{"formula": "2L In2S3 (α-In2Se3 type, fourfold sides inward, AcBbA BcCaB)", "case": "stacking listed bottom to top, anions in uppercase, symmetric dual-gate doping, electronic temperature 300 K, fixed atomic positions", "xc": "r²SCAN+rVV10", "remark": "not checked against measurements; rough if the carriers fill a light pocket", "Fermi level (VBM set to zero) when doped with 3×10¹³ holes per square centimetre [meV]": 40, "Fermi level (VBM set to zero) when doped with 1×10¹³ holes per square centimetre [meV]": 69, "Fermi level (VBM set to zero) when doped with 0.3×10¹³ holes per square centimetre [meV]": 99, "E_F relative to the CBM (n_s = 0.3×10¹³ cm⁻²) [meV]": 28, "E_F relative to the CBM (n_s = 1×10¹³ cm⁻²) [meV]": 94, "E_F relative to the CBM (n_s = 3×10¹³ cm⁻²) [meV]": 285}
{"formula": "AbA BcB CaC AbA homostructure of 4 WS2 monolayers", "case": "stacking listed bottom to top, anions in uppercase, symmetric dual-gate doping, electronic temperature 300 K, fixed atomic positions", "xc": "r²SCAN+rVV10", "remark": "not checked against measurements; rough if the carriers fill a light pocket", "Fermi level (VBM set to zero) when doped with 3×10¹³ holes per square centimetre [meV]": -96, "Fermi level (VBM set to zero) when doped with 1×10¹³ holes per square centimetre [meV]": -24, "Fermi level (VBM set to zero) when doped with 0.3×10¹³ holes per square centimetre [meV]": 19, "E_F relative to the CBM (n_s = 0.3×10¹³ cm⁻²) [meV]": -59, "E_F relative to the CBM (n_s = 1×10¹³ cm⁻²) [meV]": -27, "E_F relative to the CBM (n_s = 3×10¹³ cm⁻²) [meV]": 17}